Simulation summary

According to HSE06, 1T-ZrSe2 (monolayer, free-standing), defect: Sb adatom (remark: such sites, shapes and spins missed their lab check) has a Sb atom height h relative to the outer atomic plane of the sheet at charge +1 of 1.59 Å, a Bader partial charge on the Sb atom, cell charge +1 of 0.58 e, a net spin magnetic moment (q = 0) of 1 Bohr magnetons, a minimum Sb–Se distance for defect charge 0 of 2.55 Å, a Sb atom height h relative to the outer atomic plane of the sheet at charge 0 of 1.74 Å and a Bader partial charge on the Sb atom, cell charge 0 of 0.30 e.